Simulation summary

Q: What does DFT (PBEsol) give for tetragonal B2LaNRh2 (No. 139)?
A: The elastic constant C33 is 349.2 GPa, the elastic constant C44 is 75.80 GPa, the Poisson's ratio (Hill average) is 0.320, the longitudinal speed of sound in a polycrystal is 6.270 km/s, the transverse speed of sound in a polycrystal is 3.228 km/s and the elastic Debye temperature is 465.8 K.

Task: estimate the HSE06 hybrid DFT result for neutral v_Ti (site 6 of 7) in triclinic C2N6Ti7V (No. 1) (cell size N_atoms = 32).
Answer: density of states within about 0.4 eV of the Fermi level 0.286 states/eV per atom

Q: What does PET-OMat-S (machine-learned potential) give for the hexagonal Ga5RhZr3(10-10) surface (No. 189) (film 17.2 angstroms in thickness)?
A: The surface energy is 1.39 J/m².

Q: What does r2SCANh give for orthorhombic FrLiNaP (No. 31)?
A: The calculated band gap is 1.25 eV.

Task: estimate the HSE12 result for monoclinic HfPd4Si4W3 (No. 6).
Answer: calculated band gap 0.00 eV

Q: What does optPBE-vdW give for Cu2HgSiS4 (Pmn21) (remark: doubtful: it includes the strain energy of another functional's geometry)?
A: The energy of formation is -0.46 eV per atom.

Q: What does DFT (PBEsol) give for monoclinic As4Te3 (No. 12)?
A: The calculated band gap is 0.00 eV.

Task: estimate the r2SCAN+D3(BJ) result for monoclinic Se3Te5Zr4 (No. 6).
Answer: energy of formation -1.25 eV per atom

Task: estimate the DFT (PBEsol) result for neutral V_Se in a sheet of AgO3Se (relative to the pure elements, supercell of 20 atoms).
Answer: defect formation energy 4.37 eV

Task: estimate the r2SCAN meta-GGA result for neutral H_i in monoclinic C5Nb2TaV2 (No. 12) (cell size N_atoms = 30).
Answer: density of states within about 0.4 eV of the Fermi level 0.386 states/eV per atom

Q: What does DFT (PBEsol) give for Ag2CdHg3Al2S8 (C2)?
A: The energy of formation is -0.47 eV per atom.

Q: What does MACE-MPA-0 (machine-learned potential) give for orthorhombic AgCa6Ga5 (No. 65) (remark: without LO-TO splitting)?
A: The top optical phonon is 178 cm⁻¹.

Task: estimate the HSE06 hybrid DFT result for Mn_Co (next to 2 Co, 4 Cr and 6 Hf) in orthorhombic CoCrHf (No. 38) (substitution level 1/12).
Answer: substitution energy 1.34 eV

Q: What does SevenNet-l3i5 (machine-learned potential) give for orthorhombic CuLa2Sn6 (No. 38)?
A: The volume is 27.4 Å³ per atom.

Task: estimate the vdW-DF-cx result for the tetragonal CuNi4(110) surface (No. 87) (film 3.9 angstroms in thickness) (remark: doubtful: it includes the strain energy of another functional's geometry).
Answer: surface energy 3.33 J/m²

Q: What does HSE06 hybrid DFT give for the orthorhombic Co6NiTi5(001) surface (No. 71) (film 11.8 angstroms in thickness)?
A: The calculated band gap is 0.00 eV.

Q: What does r2SCAN meta-GGA give for Hf_Nb (site 2 of 5) in monoclinic CCrN5Nb5 (No. 6) (substitution level 1/10) (remark: not the ground state; doubtful)?
A: The net spin moment of the cell is 5.859 μB.

Task: estimate the r2SCAN meta-GGA result for orthorhombic C2Hf4InTe (No. 38).
Answer: volume 17.5 Å³ per atom

Task: estimate the PET-OMAD-S+D3(BJ) (machine-learned potential) result for Cs3KAu4 (Im-3m).
Answer: bulk modulus 21 GPa

Task: estimate the HSE12 result for the cubic AgCuInSc(110) surface (No. 216) (film 6.9 angstroms in thickness).
Answer: calculated band gap 0.00 eV

Task: estimate the HSE06 hybrid DFT result for the monoclinic HOSeY(110) surface (No. 11) (film 12.5 angstroms in thickness).
Answer: electron affinity 1.61 eV

Task: estimate the PET-OMat-S (machine-learned potential) result for tetragonal Br4Cs2I2Th (No. 139).
Answer: energy of formation -1.86 eV per atom

Q: What does HSE06 hybrid DFT give for neutral V_Ba in rhombohedral Ba3O4Zn (No. 167) (cell size N_atoms = 32)?
A: The calculated widest gap near the Fermi level is 2.841 eV, the calculated gap between filled and empty levels is 0.778 eV, the net spin moment of the cell is 2 μB and the largest spin moment on one atom is 0.615 μB.

Q: What does r2SCAN meta-GGA give for the orthorhombic As2Pd3(010) surface (No. 72) (film 10.2 angstroms in thickness)?
A: The work function is 4.66 eV.